First-principles data

| Formula | System | Functional | Remark | Thermodynamic threshold energy at 0 K [eV] |
|---|---|---|---|---|
| the gas-phase ion-pair formation e⁻ + SnH3I → SnH2I⁺ + H⁻ + e⁻ | - | B2GP-PLYP-D3(BJ)//ωB97X-D3(BJ) | not checked against measurements | 9.99 |
| gas-phase dissociative ionization e⁻ + AlMe(nBu) → Al(nBu) + CH3⁺ + 2 e⁻ | - | PBE0-D3(BJ)//ωB97X-D3(BJ) | not checked against measurements | 12.03 |
| gas-phase DI process e⁻ + Si2H3 → 2e⁻ + SiH2⁺ + SiH | parent molecule: disilenyl radical | B2GP-PLYP-D3(BJ)//ωB97X-D3(BJ) | not checked against measurements | 11.36 |
| gas-phase dissociative ionization e⁻ + SnH2Me2 → SnH2Me⁺ + CH3 + 2 e⁻ | - | B2GP-PLYP-D3(BJ)//ωB97X-D3(BJ) | not checked against measurements | 9.97 |
| the gas-phase dissociative electron attachment e⁻ + PCl5 → PCl4⁻ + Cl | - | PBE0-D3(BJ)//ωB97X-D3(BJ) | not checked against measurements | -1.24 |
| gas-phase ion-pair formation e⁻ + Si(nBu)F2 → SiF2⁻ + nBu⁺ (rearranged) + e⁻ | - | CCSD(T)//ωB97X-D3(BJ) | not checked against measurements | 8.51 |
| the gas-phase dissociative ionization e⁻ + Rh(MeCp)(CO) → Rh(MeCp)⁺ + CO + 2 e⁻ | - | B2GP-PLYP-D3(BJ)//ωB97X-D3(BJ) | not checked against measurements; a ground state's spin is unsure | 8.58 |
| the gas-phase dissociative electron attachment e⁻ + GaMe3(NH3) → GaMe3⁻ + NH3 | - | CCSD(T)//ωB97X-D3(BJ) | not checked against measurements | 0.81 |
| gas-phase dissociative electron attachment e⁻ + 2-C4F8 → CF3CFCFCF2⁻ + F | parent molecule: (E)-octafluoro-2-butene | PBE0-D3(BJ)//ωB97X-D3(BJ) | not checked against measurements | 2.72 |
| gas-phase ion-pair formation e⁻ + SeMe → Se⁻ + CH3⁺ + e⁻ | - | ωB97M-V//ωB97X-D3(BJ) | not checked against measurements | 10.45 |
| the gas-phase dissociative electron attachment e⁻ + PH(NHMe)2 → P(NHMe)2 + H⁻ | - | r2SCAN-D4//ωB97X-D3(BJ) | not checked against measurements | 2.45 |
| the gas-phase ion-pair formation e⁻ + SnF(dmamp) → SnF⁻ + dmamp⁺ (rearranged) + e⁻ | dmamp: 1-dimethylamino-2-methyl-2-propoxo | B2GP-PLYP-D3(BJ)//ωB97X-D3(BJ) | not checked against measurements | 8.02 |
| dissociative ionization of gaseous RuOBr3 into RuOBr2 + Br⁺ + 2 e⁻ by electron impact | - | r2SCAN-D4//ωB97X-D3(BJ) | not checked against measurements; a ground state's spin is unsure | 14.12 |
| gas-phase dissociative ionization e⁻ + RuCpEt(CO) → RuEt(CO)⁺ (rearranged) + Cp + 2 e⁻ | - | PBE0-D3(BJ)//ωB97X-D3(BJ) | not checked against measurements; a ground state's spin is unsure | 11.04 |
| gas-phase ion-pair formation e⁻ + W(tBu)F5 → WF5⁻ + tBu⁺ + e⁻ | - | r2SCAN-D4//ωB97X-D3(BJ) | not checked against measurements | 6.49 |
| gas-phase dissociative ionization e⁻ + Te(OH)(OEt) → Te(OH) + OEt⁺ (rearranged) + 2 e⁻ | - | PBE0-D3(BJ)//ωB97X-D3(BJ) | not checked against measurements | 8.61 |
| gas-phase DI process e⁻ + Rh(PF3)4 → 2e⁻ + Rh(PF3)3⁺ + PF3 | - | ωB97M-V//ωB97X-D3(BJ) | not checked against measurements | 8.53 |
| H-loss channel forming Sn(OH)2⁻ in DEA to gaseous SnH(OH)2 | - | r2SCAN-D4//ωB97X-D3(BJ) | not checked against measurements | 0.41 |
| Ni(CO)2⁻ formation by DEA to Ni(CO)2·THF with loss of THF in the gas phase | thf: tetrahydrofuran | r2SCAN-D4//ωB97X-D3(BJ) | not checked against measurements; the double hybrid and the other functionals disagree | 0.18 |
| gas-phase dissociative electron attachment e⁻ + Ru(allyl)I → Ru(allyl)⁻ + I | - | r2SCAN-D4//ωB97X-D3(BJ) | not checked against measurements; a ground state's spin is unsure; lacks the spin-orbit correction | 2.99 |
| Br-loss channel forming GaCl2⁻ in DEA to gaseous GaCl2Br | - | B2GP-PLYP-D3(BJ)//ωB97X-D3(BJ) | not checked against measurements | 0.52 |
| the gas-phase dissociative ionization e⁻ + ZrF2Cl2 → ZrF2Cl + Cl⁺ + 2 e⁻ | - | CCSD(T)//ωB97X-D3(BJ) | not checked against measurements | 17.90 |
| gas-phase dissociative ionization e⁻ + WF6(PMe3) → WF6 + PMe3⁺ + 2 e⁻ | - | B2GP-PLYP-D3(BJ)//ωB97X-D3(BJ) | not checked against measurements | 8.39 |
| gas-phase dissociative ionization e⁻ + Si(OtBu)2 → Si(OtBu) + OtBu⁺ (rearranged) + 2 e⁻ | - | ωB97M-V//ωB97X-D3(BJ) | not checked against measurements | 10.68 |